Calculated properties

compound	case	method	remark	lower principal strain of the electrode to fit the film (positive if tensile) [%]	higher principal strain of the electrode to fit the film (positive if tensile) [%]
a shorted capacitor of tetragonal (P4mm) BaTiO3 (001) between Ru(0001) electrodes	11 cation planes thick, ending in TiO2, hcp Ru strained to fit the film, abrupt single-domain model	r2SCAN+rVV10	not checked against measurements	-2.1	1.8